DFT results

Formula; Symmetry; Case; Theory; Formation enthalpy [eV]
X2 phase Y2SiO5; -; neutral point defect V_Y, under yttrium-rich conditions; r2SCAN; 14.0
orthorhombic W3NbNa2K2O12; Pmm2, orthorhombic; neutral point defect V_O, under oxygen-rich conditions; r2SCAN; 6.0
CuGePS; Pmn21; neutral Cu vacancy, Cu-rich; r2SCAN; 0.6
orthorhombic Hg3Rb2Te4; Pbcn, orthorhombic; neutral point defect V_Hg, under mercury-rich conditions; r²SCAN+rVV10; 1.4
orthorhombic Ta3AgO8; Ibam, orthorhombic; neutral point defect V_O, under oxygen-rich conditions; r2SCAN; 4.6
monoclinic BiSrO3; P21/c, monoclinic; neutral point defect V_O, under oxygen-rich conditions; r2SCAN; 1.8
cubic CoFe7; Im-3m, cubic; neutral point defect V_Co, under cobalt-rich conditions; r2SCAN; 2.8
orthorhombic RbGeS2; Pnma, orthorhombic; neutral point defect V_S, under sulfur-rich conditions; r2SCAN; 1.5
triclinic LiGeTe2; P-1, triclinic; neutral point defect V_Te, under tellurium-rich conditions; r²SCAN+rVV10; 0.6
orthorhombic RhCaAs2; Cmcm, orthorhombic; neutral point defect V_Ca, under calcium-rich conditions; r2SCAN; 3.6
CuNiPdO4; Imma; neutral O vacancy, O-rich; r2SCAN; 2.0
La3Ru2Sn3; C2/m; neutral Sn vacancy, Sn-rich; r2SCAN; 1.5
tetragonal InCd2AgSe4; I-42m, tetragonal; neutral point defect V_Se, under selenium-rich conditions; r²SCAN+rVV10; 2.5
rhombohedral ordered Hf0.25Ti0.75C; R-3m, rhombohedral; neutral point defect V_C, under carbon-rich conditions; r2SCAN; 0.8
tetragonal V4KO8; I4/m, tetragonal; neutral point defect Vac_O, under oxygen-rich conditions; r2SCAN; 3.6
BiNiO(AsO4); P21/c; neutral Ni vacancy, Ni-rich; r²SCAN+U; 5.3
Cd3BeTe4; P-43m; neutral Te vacancy, Te-rich; r²SCAN+rVV10; 2.4
orthorhombic PdZnCuO4; Imma, orthorhombic; neutral point defect V_O, under oxygen-rich conditions; r2SCAN; 1.8
monoclinic Zr5YN4; C2/m, monoclinic; neutral point defect V_N, under nitrogen-rich conditions; r²SCANh; 4.2
monoclinic Ag3RbTe2; C2/m, monoclinic; neutral point defect V_Ag, under silver-rich conditions; r²SCAN+rVV10; 0.4
triclinic HgAg2GeTeSe3; P1, triclinic; neutral point defect V_Ag, under silver-rich conditions; r2SCAN; 0.5
Ba2AgGa7; P-4m2; neutral Ga vacancy, Ga-rich; r2SCAN; 0.9
α-MoMnO4; C2/m, monoclinic; neutral point defect V_Mn, under manganese-rich conditions; r²SCAN+U; 5.0
hexagonal SmCsO2; P63/mmc, hexagonal; neutral point defect V_O, under oxygen-rich conditions; r2SCAN; 6.6